DFT results

When a (111) slab of cubic Ru2HfSi (Fm-3m) (outermost layer a half layer of Ru, subsurface Hf and, on the other side, outermost layer a half layer of Ru, subsurface Si) is calculated with DFT (r2SCAN), the average surface energy of the two slab faces is 2.90 J m-2 and the average tensile surface stress (τ_11 + τ_22)/2 is 2.8 N/m.

We ran DFT (r2SCAN) on a (312) slab of tetragonal V4Co5Sb5 (I-4) (outermost layer Co, subsurface V4Co3Sb4 and, on the other side, outermost layer CoSb, subsurface V4Co3Sb4) and found that its average surface energy of the two slab faces is 1.87 J m-2 and its average tensile surface stress (τ_11 + τ_22)/2 is 1.5 N/m.